bare NiSi (010) substrate (Pnma axes, b < a, c), surface Ni atom (bonded to 5 Si, and to 2 C of the adsorbate; 0.2 Å above the adsorbate-free surface's top heavy atom) beside reacted MgCp2 (split into C5H5Mg (on Ni) and C5H5 (on Ni and Si)), surface concentration Γ = 0.89 nm⁻² / PBEsol ΔSCF on r²SCAN+rVV10 geometries (remark: its lab check passed, but had no case like this; the thin slab distorts; the surface is metastable, as it has a lower form; other products may be lower) / Ni 2p3/2 CLS relative to the substrate component -0.84 eV